[ωB97M-V/SMD//B3LYP-D4] second activated complex formed as H3PO4 splits the zinc–tellurium bond of Zn(OH)(H2O)2-TeH (a cluster mimicking ZnTe) in aqueous solution, 3 further explicit waters, etchant at 1 mol/L, a path on which the metal first binds the new group; at this point: Zn-Te breaks: Zn–Te(leaving group) Wiberg bond index = 0.05, central Zn atomic charge (IAO) = 1.56 e, partial charge on the leaving tellurium from intrinsic atomic orbital analysis = -0.72 e
[rev-vdW-DF2] dissociation of WOCl4* into WOCl3* and Cl* on the Si-terminated (112) surface of tetragonal WSi2 precovered with 14.5 Si/nm², in-plane cell area 1.24 nm² (remark: the surface itself rearranges; the layer rearranges into a lower form than its reference; the search may have missed a lower arrangement of the layer; the barrier may be too low, as DFT didn't follow the whole path): tungsten-chlorine distance in the activated complex (bond being broken) = 3.10 Å, transition-state imaginary-mode wavenumber with immobile slab atoms, sign dropped = 35 1/cm, Bader charge on the adsorbate in the transition state (net) = -2.03 e, ZPE difference between transition state and initial state = -0.01 eV
[r2SCAN-D4//ωB97X-D3(BJ)] the product complex of the gas-phase ligand exchange Hf(N(CH3)2)3Cp + AlCl3 → Hf(N(CH3)2)2CpCl + Al(N(CH3)2)Cl2, singlet (remark: not checked against measurements): relative enthalpy ΔH at 298 K (isolated reactants taken as zero) = -233.7 kJ/mol
[r2SCAN] HfZrO4 (HZO) in No. 7, complex of Al at the Zr position and Ta at the Hf position, defect with net charge 0 in the polar orthorhombic polymorph, (001) planes occupied alternately by hafnium and zirconium (remark: such values missed their lab check): initial-state shift in O 1s core-electron binding energy (ΔCEBE) from its perfect-crystal value, for a single atom 1.3 Å from the defect center = -0.09 eV, initial-state shift in O 1s core-electron binding energy (ΔCEBE) from its perfect-crystal value, for a single atom 1.7 Å from the defect center = -0.30 eV, initial-state shift in O 1s core-electron binding energy (ΔCEBE) from its perfect-crystal value, for a single atom 2.3 Å from the defect center = 0.29 eV, initial-state shift in O 1s core-electron binding energy (ΔCEBE) from its perfect-crystal value, for a single atom 2.5 Å from the defect center = -0.29 eV, initial-state O 1s ΔBE referenced to the defect-free host (1 atom, distance to defect center 2.6 Å, algebraic minimum over 2 nonequivalent sites at that distance) = -0.41 eV, initial-state O 1s core-level binding energy shift relative to the pristine crystal for an atom 2.6 Å from the defect center (higher value of 2 inequivalent site types at that distance) = 0.50 eV